Simulation summary

[r2SCAN+rVV10] amorphous SiO2 surface bearing 4.1 OH groups per nm², tetrakis(dimethylamido)molybdenum adsorbed on a full inhibitor layer of acetic acid (bound by AcOH + OH* → C2H3O2* + H2O; 3.4 per nm²), 1.45 nm² surface unit cell (remark: not checked against measurements; one patch of a glass that a learned potential made; the slab has a lower form): molecular adsorption energy (negative if bound) = -0.75 eV